Computed values

Compound; Space group; System; Theory; Remark; Result
IrLaCa2; Pnma; -; PET-MAD-S 1.6 (machine-learned potential); -; "Hill shear modulus 20.06 GPa; Young's modulus (Voigt–Reuss–Hill average) 50.08 GPa; polycrystalline Poisson's ratio ν (Hill average) 0.248; vL (polycrystal) 3.244 km/s; S-wave velocity of the polycrystalline material 1.877 km/s; ΘD (elastic) 199.6 K"
PtSn2HfSe8; Cm; 2D form, N = 2 layers; rev-vdW-DF2; -; VBM depth below vacuum 5.9 eV
NaRbSe; P4/nmm; -; DFT-HSE06; -; theoretical direct gap Eg,dir 2.948 eV
InNaRb2I4; P2/m; S_I center (next to 2 In, 1 Na and 3 Rb), on 1 of 16 sublattice sites; N12; -; "theoretical maximum bandgap in the neighbourhood of the Fermi energy 2.259 eV; theoretical energy separation between the highest filled and lowest empty states 0.029 eV"
TlNaK2I4; P2/m; Va_K× center (site 2 of 2), 32-atom host supercell; DFT-r2SCAN; -; "mean radial shift ⟨Δr⟩ of the defect's first neighbours (negative if inward) 0.135 Å; max. displacement of host atoms 0.184 Å"
Sr2Sb2Te (101); I4/mmm; 16.6 Å thick film; MS0; doubtful; near-Fermi-level density of states (DOS, window half-width ≈ 0.2 eV) 0.097 states/eV per atom
AlGa2InIrCa (001); Pmma; 7.1 Å thick film; optB88-vdW; -; near-Fermi-level density of states (DOS, window half-width ≈ 0.2 eV) 0.803 states/eV per atom
Hf2TiNbSi8; C222; neutral Hf-on-Si antisite (next to 3 Hf, 1 Nb, 9 Si and 1 Ti), 36-atom cell; DFT-HSE06; -; near-Fermi-level density of states (DOS, window half-width ≈ 0.4 eV) 0.264 states/eV per atom
Al5NiTi; R3m; Hf_Ti center, on 1 of 4 sublattice sites; DFT-PBEsol; -; near-Fermi-level density of states (DOS, window half-width ≈ 0.4 eV) 0.525 states/eV per atom
UNi2In; Fm-3m; (110) surface, 9.0 Å film; DFT-PBEsol; -; magnetic moment 0.4 Bohr magnetons per atom
RhCoAs2; Pmn21; -; DFT (LDA); -; near-Fermi-level density of states (DOS, window half-width ≈ 0.4 eV) 0.568 states/eV per atom
Zr4Pd3PtGe4; Pm; -; optB88-vdW; doubtful: it includes the strain energy of another functional's geometry; alloy formation enthalpy from the Pnma parent compounds ZrPtGe and ZrPdGe -2.908 meV/atom